MgZn3O4 (Cm) was studied in rSCAN (remark: doubtful: it includes the strain energy of another functional's geometry), where its energy relative to the ordered Pc structure equals -0.290 meV/atom.